DFT results

Within hybrid DFT (HSE06), B on In's site in zinc-blende InAs (F-43m) (neutral) is found to have a distance between B and its 4 nearest As neighbours of 2.20 Å and a B–As bond-stretching stiffness for each of the 4 As atoms closest to B of 3.5 eV/Å².
c-BAs was studied in hybrid DFT (HSE06), where its distance between B and its 4 nearest As neighbours equals 2.06 Å and its B–As bond-stretching stiffness for each of the 4 As atoms closest to B equals 8.9 eV/Å².